Computed values

[DFT-PBEsol] low-cristobalite SiO2(101) (single-silanol coverage: 4.9 nm⁻²), band of the O-H stretch of weakly hydrogen-bonded OH bonded to Si (the higher in wavenumber of 2 such; one mode per cell) at the reacting site before the step O-HfI3* + H2S → O-HfI2(SH)* + HI (earlier: HfI4 binds at O-H and loses I as HI), simulation cell of 1.6 nm² (remark: not checked against measurements): IR band intensity per simulation cell (electric field along the surface normal) = 1.1 km/mol